Simulation summary

r²SCAN predicts that LaNi4Zn (Cmmm) has a Bader partial charge averaged over La sites of 1.41 e, a Bader partial charge averaged over Ni sites of -0.35 e and a Bader partial charge averaged over Zn sites of 0.00 e.